formula & case & functional & remark & calculated change in E$_g$ with doping (host-like valence edge to host-like conduction edge) [eV] \\
\hline
BAs (F-43m) with Cd on 6.25% of the B sites (2.3×10²¹ cm⁻³) & periodic array of neutral dopants, at the undoped r2SCAN lattice, no spin-orbit coupling & TASK on r2SCAN geometries & the same calculation in HSE06 missed its lab check & -0.395 \\
c-Si (Fd-3m) at a substitutional In doping level of 3.9×10²⁰ cm⁻³ (atomic fraction 0.781%) & neutral dopants in a periodic supercell, undoped r2SCAN lattice parameters, without SOC & LAK on r2SCAN geometries & the same calculation in HSE06 missed its lab check & -0.139 \\
cubic BN (F-43m) with Sn on 1.56% of the B sites (1.3×10²¹ cm⁻³) & periodic array of neutral dopants, at the undoped r2SCAN lattice, no spin-orbit coupling & LAK on r2SCAN geometries & the same calculation in HSE06 missed its lab check & -0.122 \\
heavily antimony-doped GaN (P63mc, 2.78% of the nitrogen replaced, 1.2×10²¹ dopant atoms/cm³) & neutral dopants in a periodic supercell, undoped r2SCAN lattice parameters, without SOC & LAK on r2SCAN geometries & the same calculation in HSE06 missed its lab check; other states lie between the host-like edges & 0.189 \\
InAs (F-43m) with Cl on 3.12% of the As sites (5.6×10²⁰ cm⁻³) & periodic array of neutral dopants, at the undoped r2SCAN+rVV10 lattice, site symmetry mm2, no spin-orbit coupling & TASK on r2SCAN geometries & not checked against measurements; the host is distorted throughout the cell; other states lie between the host-like edges & 0.284 \\
anatase TiO$_2$ (I41/amd) with a 1.56% Cl fraction on the O sublattice (9.1×10²⁰ cm⁻³) & q = 0 dopants in a periodic supercell, undoped-host r2SCAN lattice parameters, site symmetry C$_s$, scalar-relativistic & TASK on r2SCAN geometries & the same calculation in HSE06 missed its lab check; another form is close in energy, and other methods may prefer it & 0.116 \\
Si3Ge (P-4m2) with Pb on 6.25% of the Ge sites (7.5×10²⁰ cm⁻³) & ordered alloy, periodic array of neutral dopants, at the undoped r2SCAN lattice, no spin-orbit coupling & TASK on r2SCAN geometries & the same calculation in HSE06 missed its lab check & -0.114 \\
InAlP$_2$ in space group P-4m2 doped to 3.4×10²⁰ cm⁻³ with Se on the P sublattice (1.56% of sites) & ordered alloy, periodically repeated neutral dopants, lattice constants fixed at the undoped r2SCAN values, no SOC & TASK on r2SCAN geometries & the same calculation in HSE06 missed its lab check; the band edge that is followed isn't the host's outermost in this method & -0.023 \\
heavily arsenic-doped ZnO (P63mc, 2.78% of the zinc replaced, 1.2×10²¹ dopant atoms/cm³) & q = 0 dopants in a periodic supercell, undoped-host r2SCAN lattice parameters, site symmetry C$_s$, scalar-relativistic & r2SCAN & the same calculation in HSE06 missed its lab check; another form is close in energy, and other methods may prefer it & 0.277 \\
heavily vanadium-doped ZnO (P63mc, 6.25% of the zinc replaced, 2.6×10²¹ dopant atoms/cm³) & neutral dopants in a periodic supercell, undoped r2SCAN lattice parameters, without SOC & HSE06 on r2SCAN geometries & this method missed its lab check & -0.184 \\
GaP (F-43m) with Si replacing 1.56% of the Ga atoms (3.9×10²⁰ cm⁻³) & neutral dopants in a periodic supercell, undoped r2SCAN lattice parameters, without SOC & LAK on r2SCAN geometries & the same calculation in HSE06 missed its lab check & -0.049 \\
BP (F-43m) with Ge replacing 1.56% of the P atoms (6.7×10²⁰ cm⁻³) & neutral dopants in a periodic supercell, undoped r2SCAN lattice parameters, without SOC & TASK on r2SCAN geometries & the same calculation in HSE06 missed its lab check & -0.093 \\
α-Ga$_2$O$_3$ (R-3c) doped with Al on 6.25% of the Ga sites (2.6×10²¹ cm⁻³) & neutral dopants in a periodic supercell, undoped r2SCAN lattice parameters, without SOC & TASK on r2SCAN geometries & the same calculation in HSE06 missed its lab check & 0.074 \\
Cl:MgZnO$_2$ (Pmc2₁) at [Cl] = 6.6×10²⁰ cm⁻³, i.e. 1.56% of the O sites & ordered alloy, periodic array of neutral dopants, site beside 2 Mg and 2 Zn, at the undoped r2SCAN lattice, site symmetry m, no spin-orbit coupling & TASK on r2SCAN geometries & the same calculation in HSE06 missed its lab check; another form is close in energy, and other methods may prefer it & -0.027 \\
F-43m AlAs with [Zn_Al] = 1.4×10²¹ cm⁻³ (6.25% of Al sites) & neutral dopants in a periodic supercell, undoped r2SCAN lattice parameters, without SOC & HSE06 on r2SCAN geometries & this method missed its lab check & -0.066 \\
MgZnO2 (Pmc21) with Al on 6.25% of the Mg sites (1.3×10²¹ cm⁻³) & ordered alloy, periodic array of neutral dopants, at the undoped r2SCAN lattice, no spin-orbit coupling & LAK on r2SCAN geometries & the same calculation in HSE06 missed its lab check & -0.041 \\